- the aqueous cleavage of the Si-H bond of Si(OH)-H on an edge of a ten-atom cage cut from silicon and capped with H, as on a (100) face (a cluster model of silicon) by HF with H3O⁺, 3 further explicit waters, etchant at 1 mol/L, its parts already together, associative path: LC-ωPBE-D3(BJ)/SMD//B3LYP-D4 (remark: this method missed its lab check) largest free energy barrier at 25 °C measured from the reactants or any preceding minimum 75.7 kJ mol⁻¹, log10(k<sub>Eyring</sub>/s⁻¹) per bond at 25 °C with 1 mol/L pre-associated etchant -0.5
- bare TiN(100), Cl atom (bonded to Si, and to Ti of the surface; Cl-Si 2.35 Å, Cl-surface Ti 2.52 Å; one of 2 alike) of intact adsorbed SiMeCl3, coverage 0.86 per nm²: RPBE ΔSCF on r2SCAN+rVV10 geometries (remark: not checked against measurements; at best metastable, as a reacted form is lower) core-level Cl 2p3/2 binding-energy shift (relative to Cl bonded to Si in gaseous SiMeCl3, after adding the adsorbate-free surface's work function) -4.07 eV
- SiBr<sub>3</sub>Cl adsorbate on a Sc/Si-terminated ScSi(010) slab (bulk axes c < a < b): optB88-vdW//rev-vdW-DF2 (remark: the same calculation in rev-vdW-DF2 missed its lab check on binding energies) adsorption Gibbs free energy ΔG<sub>ads</sub>(T, p) at T = 200 °C and p = 10 Pa, harmonic approximation -2.20 eV, adsorption Gibbs free energy ΔG<sub>ads</sub>(T, p) at T = 300 °C and p = 10 Pa, harmonic approximation -1.96 eV, adsorption Gibbs free energy ΔG<sub>ads</sub>(T, p) at T = 400 °C and p = 10 Pa, harmonic approximation -1.72 eV
- α-Al2O3 (space group R-3c), Bi on Al's site, charge +1, spin 1/2, about C3 symmetry, nucleus: O with 3 Al at 1.87 to 2.01 Å and 1 Bi at 2.22 Å, 2.22 Å from the atom with the most spin, mean of 3 alike: HSE06 hybrid DFT oxygen-17 hyperfine interaction tensor eigenvalue closest to zero -9.20 MHz, ¹⁷O A-tensor eigenvalue of intermediate magnitude -9.33 MHz, largest-magnitude principal value of the ¹⁷O hyperfine tensor -40.7 MHz, core spin-polarisation contribution to A<sub>iso</sub>(¹⁷O) 8.37 MHz
- α-cristobalite SiO2(101) with 4.9 single silanols per nm², Sb atom (in C2H7NOSb; bonded to O and N, and to O of the surface) of the adsorbed product of the step O-Sb(NMe2)2* + H2O → O-Sb(NMe2)(OH)* + HNMe2 (earlier: Sb(NMe2)3 binds at O-H and loses NMe2 as HNMe2), coverage 0.61 per nm²: HSE06 ΔSCF on r2SCAN+rVV10 geometries (remark: not checked against measurements; the product may have lower forms; less sure, as electrons probably drifted into a level that the hole pulls down) core-level Sb 3d5/2 binding-energy shift (relative to Sb bonded to 3 N in gaseous Sb(NMe2)3) 1.89 eV
- baddeleyite-type HfO<sub>2</sub>, C-La pair (C<sub>O</sub>–La<sub>Hf</sub>), O site with Hf coordination number 4 and average bond distance 2.20 Å, supercell moment 1 μB for charge -2, 0 μB for charge -3, metastable atomic arrangement for charge -3: DD-r2SCAN (remark: the pair isn't bound at some charges; such barriers missed their lab check, and real ones can be far lower) classical barrier for electron capture at charge state -2 (configuration-coordinate diagram) 0.35 eV, Marcus barrier for electron capture in charge state -2 0.31 eV
- bare Ta(110) surface, reaction Ti(NMe2)4 → Ti(NMe2)3* + NMe2* (dissociative adsorption), 1.23 nm² supercell: transition-state theory on rev-vdW-DF2//r2SCAN+rVV10 (remark: r2SCAN+rVV10 missed its lab check on barriers; its electronic state is in doubt) log10 of the rate constant in s⁻¹ from the adsorbed state at 100 °C 6.6, log10 of the rate constant in s⁻¹ from the adsorbed state at 200 °C 7.9, log10 of the rate constant in s⁻¹ from the adsorbed state at 300 °C 8.7, log10 of the rate constant in s⁻¹ from the adsorbed state at 400 °C 9.2
- gas-phase dissociative ionization e⁻ + Y(NH2)(OiPr)2 → Y(NH2)(OiPr)⁺ + OiPr + 2 e⁻: PBE0-D3(BJ)//ωB97X-D3(BJ) (remark: not checked against measurements) thermochemical threshold E<sub>th</sub>(0 K) 10.04 eV
- Ca/Ti co-substituted GaN in the layered hexagonal phase, kept flat, with cation-site fractions of 8.33% and 8.33%, respectively, pinned to the wurtzite polymorph's (0001) surface mesh, biaxial in-plane strain of +2%, cation disorder from a single Ga<sub>40</sub>Ca<sub>4</sub>Ti<sub>4</sub>N<sub>48</sub> SQS: r2SCAN+rVV10 effective coordination of Ga atoms 3.3, average bond length l<sub>av</sub> of Ga 1.907 Å, effective coordination of Ca atoms 4.4, average bond length l<sub>av</sub> of Ca 2.213 Å, effective coordination of Ti atoms 4.1, average bond length l<sub>av</sub> of Ti 1.954 Å
- bare W(110), ordered monolayer of the carboxylic acid C7H5F9O2 (R-COOH → RCOO* + ½ H2, R = 1H,1H,2H,2H-perfluorohexyl), 2.83 molecules per nm², 1 per cell: optB88-vdW on rev-vdW-DF2 geometries (remark: this kind of calculation missed its lab check; such changes were mostly too negative; noisy by about 0.05 eV; a carboxylate has bent over, and binds through its carbon too) Φ<sub>coated</sub> − Φ<sub>uncoated</sub> 0.05 eV
- the reactant complex of the gas-phase ligand exchange SnCl2 + SiH(CH3)3 → SnHCl + SiCl(CH3)3, singlet: r2SCAN-D4//ωB97X-D3(BJ) (remark: not checked against measurements) ΔH(298 K) relative to separated reactants -39.1 kJ mol⁻¹
- Ta<sub>2</sub>N (space group P-31m), Ir replacing Ta: r2SCAN meta-GGA (remark: not checked against measurements) Ir impurity formation energy, referenced to bulk Ir and bulk Ta 2.67 eV
- rhombohedral LaAlO3 (space group R-3c), interstitial Au, with the pure elements as reservoirs: HSE06 hybrid DFT (remark: a lower state may be missing; the guest may have taken a host atom's site; not converged with the cell's size; not checked against measurements) formation energy E<sub>f</sub> of the defect with charge -1 for a Fermi level at the top of the valence band 14.45 eV
- AlP (space group F-43m), pure shear stress on the (111) plane in the [11-2] direction: r2SCAN meta-GGA energy increase ΔE relative to the unsheared crystal at 42% shear strain 295.8 meV per atom, energy increase ΔE relative to the unsheared crystal at 45.5% shear strain 332.3 meV per atom, energy increase ΔE relative to the unsheared crystal at 49% shear strain 366.9 meV per atom
- clean Si(001)-2×1, with its top two layers of Ge, band of the Ge-H stretch of GeH bonded to three Ge (one mode per cell) at the reacting site after the step AsH3(g) → AsH2* + H* (at the two atoms of one dimer (bare Ge and bare Ge)), 2.4 nm² surface cell: DFT (PBEsol) (remark: the product may have lower forms) harmonic normal-mode frequency 2003 1/cm
- amorphous multicomponent oxide with In, Ga and Zn cations in a mole ratio of 1:2:1, H atom (neighbours Ga at 1.57 Å (which has 4 O); nearest O at 2.54 and 2.63 Å) at interstitial H (charge -1; as H on metal; nearest metals Ga at 1.6 Å, Ga at 2.7 Å, Ga at 2.9 Å, Zn at 3.2 Å and Zn at 3.4 Å): LAK on r2SCAN geometries (remark: such values missed their lab check, which had only other elements; a learned potential made the glass; usually not the lowest form at this charge) C_Q(²H) 0.077 MHz, asymmetry η<sub>Q</sub> of the quadrupole coupling tensor 0.06